{"compound": "CrPTeS3", "space_group": "C2/m", "method": "r2SCAN+rVV10", "bulk elastic modulus [GPa]": 27}